* gaseous AlF(CH3)2: r2SCAN+rVV10 dimer formation energy from two monomers per dimer, negative if bound -2.06 eV
* gaseous InF2(OCH3): ωB97M-V//r2SCAN+rVV10 (remark: only r2SCAN+rVV10 has a lab check's verdict) dimer formation energy from two monomers per dimer, negative if bound -2.59 eV